Simulation summary

Calculations on GaZn2PN4 (space group #6) with r2SCAN meta-GGA yield a ΔEf of -0.59 eV atom⁻¹.

Calculations on the (001) facet of As23Te2S24Br23 (space group #1) with r2SCAN+rVV10 yield a surface energy σ of 0.25 J/m2.

Calculations on the (12-2) facet of Nb5Ti14O4N17 (space group #2) with r2SCAN meta-GGA yield a surface energy σ of 1.40 J/m2.

With r2SCAN meta-GGA, we obtain for niobium dioxide (space group #14) a bulk modulus B0 of 230 GPa. Experimentally, NbO2 (phase not stated) has a bulk modulus of 236 GPa (298 K, adiabatic).